DFT results

compound, symmetry, functional, result
orthorhombic CsBiCdTe₃, "Cmcm, orthorhombic", r2SCAN+rVV10 shifted to the HSE06 gap, "index of refraction for a-polarized light (589 nm) 4.15; n (E ∥ b, λ = 589 nm) 3.42; refractive index at 589 nm for light polarized along c 5.36"
monoclinic Ag₃Sc(AsO₄)₂, "C2/m, monoclinic", r2SCAN shifted to the HSE06 gap, "n (E ∥ b, λ = 589 nm) 1.97; principal index of refraction at λ = 589 nm with vibration direction 41° from c 1.99; refractive index at 589 nm in a direction 37° from the a axis 2.01"
triclinic Ag₄NiF₇, "P1̄, triclinic", r2SCAN+U, Ag 4d orbital occupancy per atom 9.7; occupied Ag 4d band center relative to the Fermi level -1.73 eV; Ni 3d orbital occupancy per atom 8.1; occupied Ni 3d band center relative to the Fermi level -2.40 eV; F 2p orbital occupancy per atom 5.7; occupied F 2p band center relative to the Fermi level -3.85 eV
monoclinic LaY₆Al₂, "C2/m, monoclinic", r2SCAN meta-GGA, ρ × λ (worst axis) 121 ×10⁻¹⁶ Ω m²